reaction Ru(cod)(CO)3(g) + 11 O2(g) → Ru(s) + 8 CO2(g) + 3 CO(g) + 6 H2O(g), cod: 1,5-cyclooctadiene / ωB97M-V with measured sublimation enthalpies (remark: this method missed its lab check) / 298 K reaction enthalpy: -46.57 eV